Simulation summary

DFT (r2SCAN) gives the (110) surface of tetragonal Cu₄Pt₅Mo (P4/mmm) (5.8 Å thin film) a work function of 5.2 eV.

PBEsol+SOC gives the (0001) surface of EuOF (R-3m) (6.4 Å film) a work function of 5.4 eV.

DFT (PBEsol) predicts that the (11-20) surface of Nb4B2SnGe (P-6m2) (4.9 Å film) has a work function of 4.0 eV.

r²SCAN+rVV10 predicts that the (111) surface of Cu3Au-type Ir₃Ti (8.9 Å thin film) has a work function of 5.1 eV.